Computed values

- orthorhombic Ti₃AlO in Cmcm: r2SCAN L* (CIELAB colour) 78, colour parameter a* -1, CIE b* 2, C* (CIELAB color) 3
- tetragonal YTi₂Rh₃ in P4/mmm: r2SCAN L* (CIELAB colour) 75, colour parameter a* 1, CIE b* 2, C* (CIELAB color) 2
- monoclinic Mg₇Zn₂In₂ in C2/m: r2SCAN L* (CIELAB colour) 94, colour parameter a* 0.00, CIE b* -1, C* (CIELAB color) 1
- hexagonal NbTcSi in P6̄2m: r2SCAN L* (CIELAB colour) 80, colour parameter a* 2, CIE b* 0.00, C* (CIELAB color) 2
- tetragonal Ca₃Zn₂ in P4₂/mnm: r2SCAN L* (CIELAB colour) 88, colour parameter a* -2, CIE b* 11, C* (CIELAB color) 12
- orthorhombic Y₃Zn₄Sn₄ in Immm: r2SCAN L* (CIELAB colour) 77, colour parameter a* 2, CIE b* 0.00, C* (CIELAB color) 2
- tetragonal TaCo₃ in I4/mmm: r2SCAN L* (CIELAB colour) 81, colour parameter a* -1, CIE b* -2, C* (CIELAB color) 2
- tetragonal La₄GeTe₃ in I4/mmm: r2SCAN+rVV10 L* (CIELAB colour) 61, colour parameter a* 0.00, CIE b* 5, C* (CIELAB color) 5
- orthorhombic HoTe₃ in Cmcm: r2SCAN+rVV10 L* (CIELAB colour) 75, colour parameter a* 12, CIE b* 25, C* (CIELAB color) 27
- orthorhombic SrCaAg₄ in Imm2: r2SCAN L* (CIELAB colour) 87, colour parameter a* -3, CIE b* 2, C* (CIELAB color) 4
- orthorhombic Zr₂TiIr₂ in Immm: r2SCAN L* (CIELAB colour) 79, colour parameter a* -3, CIE b* 2, C* (CIELAB color) 3
- Ca2LaIr in Cmcm: r2SCAN+rVV10 L* (CIELAB colour) 75, colour parameter a* 2, CIE b* 5, C* (CIELAB color) 6
- Ca3Cu2In9 in Immm: r2SCAN L* (CIELAB colour) 83, colour parameter a* 0.00, CIE b* -3, C* (CIELAB color) 3
- tetragonal PtCuAu₂ in P4/mmm: r2SCAN L* (CIELAB colour) 82, colour parameter a* 1, CIE b* 6, C* (CIELAB color) 6
- monoclinic La₂PdZn₂ in C2/m: r2SCAN L* (CIELAB colour) 82, colour parameter a* -1, CIE b* 8, C* (CIELAB color) 8
- monoclinic Cu₃Zn₂Ga₈ in P2/m: r2SCAN L* (CIELAB colour) 91, colour parameter a* 0.00, CIE b* 0.00, C* (CIELAB color) 0.00
- hexagonal BaSr₂Ga₂Al₃ in P6₃/mmc: r2SCAN L* (CIELAB colour) 79, colour parameter a* 0.00, CIE b* 4, C* (CIELAB color) 4
- rhombohedral Ba₂Mg₆ZnGa in R3̄m: r2SCAN L* (CIELAB colour) 85, colour parameter a* -1, CIE b* 2, C* (CIELAB color) 2
- hexagonal Y₂RuAl₃ in P6₃/mmc: r2SCAN L* (CIELAB colour) 78, colour parameter a* -2, CIE b* 4, C* (CIELAB color) 5
- trigonal BaSrPt₂As₂ in P3̄m1: r2SCAN+rVV10 L* (CIELAB colour) 73, colour parameter a* 10, CIE b* 11, C* (CIELAB color) 15
- tetragonal Nb₅Rh₄Pt in P4/mmm: r2SCAN L* (CIELAB colour) 84, colour parameter a* -2, CIE b* 3, C* (CIELAB color) 3
- cubic DyCu₄In in F4̄3m: r2SCAN L* (CIELAB colour) 87, colour parameter a* 0.00, CIE b* 6, C* (CIELAB color) 6
- Sr3Nb4O12 in Im-3: r2SCAN L* (CIELAB colour) 17, colour parameter a* 7, CIE b* -24, C* (CIELAB color) 25
- monoclinic Sr₂Ni₂Zn₃ in C2/m: r2SCAN L* (CIELAB colour) 78, colour parameter a* 2, CIE b* 5, C* (CIELAB color) 5
- Sr2Ni5Zn5 in Pmmm: r2SCAN L* (CIELAB colour) 80, colour parameter a* 3, CIE b* 8, C* (CIELAB color) 8
- cubic Ra₂YIrO₆ in Fm3̄m: r2SCAN L* (CIELAB colour) 52, colour parameter a* -5, CIE b* -2, C* (CIELAB color) 5
- rhombohedral La₆RuRh₂Ir in R3: r2SCAN L* (CIELAB colour) 76, colour parameter a* 0.00, CIE b* -1, C* (CIELAB color) 1
- SrPd2ZnGa in I-4m2: r2SCAN L* (CIELAB colour) 85, colour parameter a* 4, CIE b* 12, C* (CIELAB color) 13
- hexagonal LaAlGe in P6̄m2: r2SCAN L* (CIELAB colour) 72, colour parameter a* 7, CIE b* 4, C* (CIELAB color) 8
- MnRhAu2 in P4/mmm: r2SCAN L* (CIELAB colour) 82, colour parameter a* -3, CIE b* 2, C* (CIELAB color) 4
- tetragonal YMg₂Pd₃ in P4/mmm: r2SCAN L* (CIELAB colour) 80, colour parameter a* 2, CIE b* 7, C* (CIELAB color) 7
- Ag2AuAl in C2/m: r2SCAN L* (CIELAB colour) 86, colour parameter a* 1, CIE b* 2, C* (CIELAB color) 2